Calculated properties

Q: What does HSE06 hybrid DFT give for monoclinic Cr$_2$SeS$_2$ (C2/c)?
A: The calculated band gap is 0.96 eV.

Q: What does r2SCAN meta-GGA give for KCuTiS3 (Pnma)?
A: The density is 3.31 g/cm³, the energy above competing phases is -5 meV/atom and the cohesive energy is 4.36 eV/atom.